{"compound": "Zn3AgAu4Sr2", "space_group": "P-4m2, No. 115", "method": "DFT (PBEsol)", "density of states within about 0.4 eV of the Fermi level [states/eV per atom]": 0.383}
{"compound": "Zn4Cu3Au", "space_group": "P4/mmm, No. 123", "system": "neutral gold vacancy (V_Au), 32-atom cell", "method": "DFT (r2SCAN)", "density of states within about 0.4 eV of the Fermi level [states/eV per atom]": 0.250}
{"compound": "Sn2AlBa3O9", "space_group": "P-3m1, No. 164", "method": "DFT (r2SCAN)", "density of states within about 0.4 eV of the Fermi level [states/eV per atom]": 0.593}
{"compound": "GaZn2Y3", "space_group": "P4/mmm, No. 123", "method": "r²SCAN+D3(BJ)", "density of states within about 0.4 eV of the Fermi level [states/eV per atom]": 0.680}
{"compound": "K2TaRuO6", "space_group": "Fm-3m", "method": "DFT (LDA)", "remark": "not the ground state", "density of states within about 0.4 eV of the Fermi level [states/eV per atom]": 0.433, "spin polarisation near the Fermi level [%]": 11.45, "largest spin moment on one atom [μB]": 0.764}
{"compound": "PdTe2", "space_group": "P-3m1", "system": "Cd substituting for Pd, 16.7% Cd", "method": "MS-B86bl", "density of states within about 0.4 eV of the Fermi level [states/eV per atom]": 0.479}
{"compound": "ordered Ta0.75Nb0.25S2", "space_group": "R3m, No. 160", "method": "rev-vdW-DF2", "remark": "doubtful: the cells may differ in a second way, such as a distortion that only some of them made, so their differences needn't come from the stated change", "density of states within about 0.4 eV of the Fermi level [states/eV per atom]": 0.653, "energy of mixing from TaS2 and NbS2 in the R3m structure [meV/atom]": -2.004}
{"compound": "Al3VZr2", "space_group": "R-3m, No. 166", "method": "SCAN+rVV10", "density of states within about 0.4 eV of the Fermi level [states/eV per atom]": 0.830}